We ran r2SCAN+U on rhombohedral FeNa2TeO6 (space group R3) and found that its formation energy from the elements is -1.5 eV/atom.
When Fe7O10 (space group C2/m) is calculated with r2SCAN, the total magnetic moment per atom is 0.0 μB per atom.
When MgMn2P2 (space group P-3m1) is calculated with r2SCAN+rVV10, the largest atom-resolved magnetic moment is 3.74 Bohr magnetons, the spontaneous magnetization is 0.00 T and the energy gain of the FM state over the most stable alternative spin configuration is -456 meV per magnetic atom.
We ran HSEsol on orthorhombic CdAg2SI2 (space group Cmc2_1) and found that its calculated direct band gap is 2.12 eV, its mass per unit volume is 5.53 g/cm3 and its E_hull (compound itself excluded from the hull) is 42 meV/atom.
We ran HSEsol on hexagonal magnesium indium chloride MgInCl3 (space group P6_3/mmc) and found that its calculated direct band gap is 4.52 eV, its mass per unit volume is 3.29 g/cm3 and its E_hull (compound itself excluded from the hull) is 37 meV/atom.
When KHg4 (space group I4/mmm) (no spin) is calculated with r2SCAN, the mass per unit volume is 9.08 g/cm3, the cohesive energy E_c is 0.74 eV/atom and the electronic DOS g(E_F) is 0.42 per eV per atom.
We ran r2SCAN on orthorhombic barium metasilicate (BaSiO3) (space group Pnma) and found that its mass per unit volume is 4.41 g/cm3, its E_hull (compound itself excluded from the hull) is 21 meV/atom and its cohesive energy E_c is 6.27 eV/atom. When BaSiO3 (P212121) is measured, the density is 4.4 g/cm³ (given as specific gravity).
When cubic trititanium aluminide (Ti3Al) (space group Fm-3m) is calculated with r2SCAN, the total magnetic moment per atom is 0.6 μB per atom.
We ran HSE06 on trigonal Y2LiAsSe2 (space group P-3m1) and found that its formation energy from the elements is -1.9 eV/atom.
When rhombohedral cesium potassium silver arsenide Cs2K3AgAs2 (space group R-3m) is calculated with DD-RSH-CAM with spin-orbit coupling, the calculated energy gap is 1.9 eV.
When trigonal CrFeSeO6 (space group P312) is calculated with r2SCAN+U, the total magnetic moment per atom is 0.2 μB per atom.
When monoclinic PdICl (space group Pc) is calculated with r2SCAN+rVV10, the V/N is 27 Å³ per atom.
When tetragonal titanium iron phosphide TiFe3P (space group P4/nmm) is calculated with r2SCAN+rVV10 (remark: the magnetic order is undecided), the total magnetic moment per atom is 1.5 μB per atom.
When orthorhombic tungsten manganese boride W2Mn3B5 (space group Amm2) is calculated with r2SCAN, the mass per unit volume is 10.38 g/cm3, the cohesive energy E_c is 6.09 eV/atom and the electronic DOS g(E_F) is 0.281 per eV per atom.
We ran r2SCAN+U on orthorhombic bismuth cobaltite (BiCoO3) (space group Pnma) and found that its mass per unit volume is 8.90 g/cm3 and its E_hull (compound itself excluded from the hull) is 101 meV/atom.
When tetragonal MoSrTeO6 (space group P-42_1m) is calculated with r2SCAN, the formation energy from the elements is -2.1 eV/atom.
When orthorhombic thallium mercury chloride TlHgCl3 (space group Pnma) is calculated with r2SCAN+rVV10, the V/N is 28 Å³ per atom.
We ran PBE on trigonal sodium tetrafluoroferrate (NaFeF4) (space group P-3) and found that its formation energy from the elements is -2.4 eV/atom.
We ran r2SCAN+rVV10 on monoclinic calcium lanthanum bromide Ca2LaBr6 (space group P2_1/m) and found that its V/N is 33 Å³ per atom.
We ran HSE06 on hexagonal Ba4LiAsSe3 (space group P6_3/mmc) and found that its calculated energy gap is 1.8 eV.
When tetragonal PtCu2Au2 intermetallic (space group I4/mmm) is calculated with r2SCAN, the elastic shear modulus is 41 GPa and the Young's modulus is 114 GPa.
We ran r2SCAN+rVV10 on scheelite-type barium tungstate (space group I4_1/a) and found that its mass per unit volume is 6.45 g/cm3, its E_hull (compound itself excluded from the hull) is -67 meV/atom and its cohesive energy E_c is 6.57 eV/atom. In experiments on it, the density is 6.4 g/cm³ (tetragonal).
We ran PBE on MgTi3N (space group Pm-3m) and found that its elastic shear modulus is 83 GPa and its Young's modulus is 207 GPa.
We ran r2SCAN on rhombohedral titanium monoboride (TiB) (space group R-3m) and found that its mass per unit volume is 4.40 g/cm3, its E_hull (compound itself excluded from the hull) is 94 meV/atom, its cohesive energy E_c is 6.24 eV/atom and its electronic DOS g(E_F) is 0.38 per eV per atom. When TiB (Pnma) is measured, the cohesive energy is 279 kcal/mol (298 K). When TiB (orthorhombic, Pnma) is measured, the density is 4.56 g/cm³ (theoretical (X-ray) density).